{"compound": "ScInN2", "space_group": "P-3m1", "method": "rSCAN", "conduction-band effective mass [mₑ]": 0.42}
{"compound": "Zn5S4Se", "space_group": "No. 160", "system": "P = 12 GPa", "method": "DFT-PBEsol", "conduction-band effective mass [mₑ]": 0.18}
{"compound": "anti-Ruddlesden-Popper Ca4Sb2O", "method": "PBE+D3", "conduction-band effective mass [mₑ]": 0.22}
{"compound": "HfSi3C4", "space_group": "No. 156", "method": "DFT-PBE", "remark": "doubtful", "conduction-band effective mass [mₑ]": 0.87}
{"compound": "CdMg2ZnO4", "space_group": "No. 6", "method": "DFT-PBEsol", "conduction-band effective mass [mₑ]": 0.24}
{"compound": "Sr2ScNbO6", "space_group": "No. 123", "method": "DFT-PBEsol", "remark": "doubtful", "conduction-band effective mass [mₑ]": 0.42}
{"compound": "ZnHfO3", "space_group": "R3c", "system": "-2% biaxial strain in the (11-20) plane", "method": "DFT-PBEsol", "conduction-band effective mass [mₑ]": 0.39}
{"compound": "Pb2SnTiO6", "space_group": "No. 123", "method": "DFT-r2SCAN", "conduction-band effective mass [mₑ]": 0.79}
{"compound": "Li2ThN2", "space_group": "No. 147", "system": "P = 6 GPa", "method": "DFT-PBEsol", "conduction-band effective mass [mₑ]": 0.92}
{"compound": "Y6MoO12", "space_group": "No. 148", "method": "DFT-PBE", "remark": "doubtful", "conduction-band effective mass [mₑ]": 3.72}
{"compound": "KLaTi2O6", "space_group": "No. 121", "method": "BLYP", "conduction-band effective mass [mₑ]": 1.09}
{"compound": "hexagonal La2O3", "system": "-2% [1-100] uniaxial strain", "method": "r2SCAN+D3(BJ)-ATM", "remark": "doubtful", "conduction-band effective mass [mₑ]": 1.51}